{"compound": "Pb5 S3 Te2", "space_group": "I4/mmm", "system": "+1.5% biaxial strain in the (110) plane", "method": "DFT (LDA)", "total energy per atom referenced to zero strain [meV atom⁻¹]": 5.651, "direction-averaged in-plane stress σip (positive for tension) [GPa]": 2.096}
{"compound": "Ge1 Mo1 Si1", "space_group": "I4mm", "system": "-1.5% uniaxial strain along [001]", "method": "DFT-PBEsol", "volume per atom [Å³/atom]": 13.9}